According to r²SCAN+rVV10, Cs3NdTm2Se6 in C2/m has a formation energy of -2.02 eV per atom.
At the r²SCAN+rVV10 level, Ho$_4$Te$_3$S$_4$ in C2/m shows a formation energy of -1.99 eV per atom.
According to DFT-r2SCAN, Zr$_4$RhPd in P4/mcc has a formation energy of -0.53 eV per atom.
At the DFT-r2SCAN level, TiRh$_4$Al$_5$ in P4/mmm shows a formation energy of -1.01 eV per atom.
At the r²SCAN+rVV10 level, Rb2Sm2ZrSe6 in C2/m shows a formation energy of -1.90 eV per atom.
At the r²SCAN+rVV10 level, La$_3$PS$_2$ in P$\bar{3}$m1 shows a formation energy of -2.28 eV per atom.
According to DFT-r2SCAN, Ru$_4$Al$_3$Si in P4/mmm has a formation energy of -0.74 eV per atom.
At the DFT-r2SCAN level, BaGa2SiO6 in C2/c shows a formation energy of -2.60 eV per atom.
At the r²SCAN+rVV10 level, CeCl3F in C2/m shows a formation energy of -2.70 eV per atom.
At the DFT-r2SCAN level, Nb$_5$Ge$_2$As in I4/mcm shows a formation energy of -0.56 eV per atom.
According to DFT-r2SCAN, TaVGeC in P6$_3$mc has a formation energy of -0.52 eV per atom.
At the DFT-r2SCAN level, Li$_3$CaReN$_3$ in R$\bar{3}$ shows a formation energy of -0.80 eV per atom.
According to DFT-r2SCAN, Hf6CuZn5 in Immm has a formation energy of -0.20 eV per atom.
At the DFT-r2SCAN level, CsCl-type LiAu shows a formation energy of -0.53 eV per atom.
According to r²SCAN+rVV10, Pa$_2$SeCl$_8$ in C2/m has a formation energy of -2.00 eV per atom.
At the r²SCAN+rVV10 level, C$_{20}$H$_{25}$NO$_4$ in P1 shows a formation energy of -0.23 eV per atom.
At the DFT-r2SCAN level, Ba4Ag3In in Pmm2 shows a formation energy of -0.32 eV per atom.
According to DFT-r2SCAN, anti-ThCr2Si2-type Er2BiO2 in I4/mmm has a formation energy of -3.00 eV per atom.
At the DFT-r2SCAN level, NbNiCu in P6/mmm shows a formation energy of -0.08 eV per atom.
According to DFT-r2SCAN, Sc3RhPt2Ga3 in P-62m has a formation energy of -1.09 eV per atom.
At the r²SCAN+U+rVV10 level, Tl$_2$VBr$_2$Cl$_4$ in C2/m shows a formation energy of -1.16 eV per atom.
According to r²SCAN+rVV10, PdV$_2$Se$_6$ in C2/m has a formation energy of -0.63 eV per atom.
At the DFT-r2SCAN level, YScCu$_2$ in P4/mmm shows a formation energy of -0.21 eV per atom.
At the DFT-r2SCAN level, Pd$_2$PtCu$_2$Au$_2$ in C2/m shows a formation energy of -0.08 eV per atom.